DFT results

| Crystal | Space group | Case | Theory | Strain normal to the (001) plane [%] |
|---|---|---|---|---|
| Mg-Pd-In compound Mg5PdIn2 | I4/mmm, #139 | -1% equibiaxial strain in (001) | r2SCAN | 1.077 |
| alpha-TeO2 | P41212 | +2% biaxial strain in the (001) plane | HSE06 | -0.368 |
| Tl2MnSnTe4 (thallium manganese tin telluride) | I-42m, #121 | +1% equibiaxial strain in (001) | r2SCAN | -0.542 |
| Ba2TiSnS6 (barium titanium tin sulfide) | P4mm, #99 | -2.4% equibiaxial strain in (001) | r2SCAN | 4.561 |
| Pt5NiPdSi2 (platinum nickel palladium silicide) | I-4m2, #119 | +1% equibiaxial strain in (001) | r2SCAN | -1.442 |
| SrMoO3 (strontium molybdenum oxide) | Imma, #74 | -0.8% equibiaxial strain in (001) | r2SCAN | 0.760 |
| C17H15NO4 | P1 | +2% biaxial strain in the (001) plane | rVV10 | -2.743 |
| Sc-Ni-Ga compound Sc2Ni9Ga | P4/mmm, #123 | -2.4% equibiaxial strain in (001) | PBEsol | 3.026 |